Simulation summary

According to r2SCAN, the (010) surface of monoclinic TiNbCN (C2/m, No. 12) (4.6 Å thick film) has a computed electronic band gap of 0.00 eV.
In the lab, bulk CaCl2 (Pnnm) shows a band gap of 10.5 eV (single crystal, XPS and quantum yield). At the HSEsol level, the (110) surface of cubic CaCl2 (Fm-3m, No. 225) (9.4 Å thick film) shows a computed electronic band gap of 5.81 eV.
At the PBEsol level, tetragonal Cd2TeSe (P-4m2, No. 115) shows a computed electronic band gap of 0.28 eV.
At the PBEsol level, the (110) surface of cubic CoCuAl (F-43m, No. 216) (5.8 Å thick film) (remark: doubtful) shows a computed electronic band gap of 0.00 eV.